{"formula": "PdPtRhCr", "sg": "P4mm", "case": "+3% (100) biaxial strain, out-of-plane dimension fixed", "xc": "r2SCAN", "density of states N(E) averaged over approximately EF ± 0.4 eV [states/eV per atom]": 0.870, "largest local spin magnetic moment μ_spin [Bohr magnetons]": 2.978, "E_strain [meV per atom]": 36.32, "average in-plane stress (tensile positive) [GPa]": 12.55}
{"formula": "CoScBC", "sg": "Pm", "case": "Pm-ordered, unlike-pair fraction 100%", "xc": "MACE-MPA-0 (machine-learned potential)", "min. optical phonon freq. at Γ (imag. as negative) [cm^-1]": 71.10}
{"formula": "WMoRb2Cl12", "sg": "R-3m", "case": "+4.5% (0001) biaxial strain", "xc": "MGGAC", "magnetic moment per atom [μB per atom]": 0.1}
{"formula": "C24H15F6O8NS8", "sg": "P-1", "xc": "HSE06+D3", "calculated smallest direct gap [eV]": 0.798}
{"formula": "Sn5S6Te4", "sg": "P3m1", "case": "+1.6% (0001) biaxial strain, out-of-plane dimension fixed", "xc": "r2SCAN+D3(BJ)", "calculated Eg [eV]": 0.0}
{"formula": "LuFeNO", "sg": "P4/mmm", "case": "spins up-up-down-down", "xc": "rev-vdW-DF2", "magnetic moment per atom [μB per atom]": 0.0}
{"formula": "C3H3N7O3", "sg": "P-1", "xc": "LDA", "hole eff. mass (directional harmonic avg.) [m0]": 4.536}
{"formula": "C40 tantalum disilicide", "sg": "P6422", "case": "-0.75% (0001) biaxial strain", "xc": "CHGNet 0.3.0 (machine-learned potential)", "E_strain [meV per atom]": 1.490, "average in-plane stress (tensile positive) [GPa]": -2.013}
{"formula": "CoRu2Si", "sg": "F-43m", "case": "keeping the Fe2CoSi lattice", "xc": "PBEsol", "magnetic moment per atom [μB per atom]": 0.4}
{"formula": "ZnAgZr", "sg": "P-62m", "case": "applied [0001]–[1-100] shear of +1.2%", "xc": "HSE06", "calculated Eg [eV]": 0.0}
{"formula": "Zn3BeHg2Mg2S8", "sg": "Pm", "xc": "PBEsol", "hole eff. mass (directional harmonic avg.) [m0]": 0.490, "median of the energy distribution of optical transitions [eV]": 5.792}
{"formula": "InZrNbC", "sg": "P-3m1", "xc": "r2SCAN", "calculated Eg [eV]": 0.0}
{"formula": "GaHg2NaS4", "sg": "Ama2", "xc": "PBEsol", "total energy with respect to the I-42m-ordered phase [meV per atom]": 39.16}
{"formula": "LiAuBaGe2", "sg": "I-4m2", "xc": "TM", "enthalpy of formation [eV/atom]": -0.5}
{"formula": "Pd8PtBa3", "sg": "R-3m", "xc": "PBEsol", "V/N [Å3/atom]": 20}
{"formula": "HfSc2MgO6", "sg": "P-6m2", "xc": "r2SCAN", "me* [m0]": 0.65}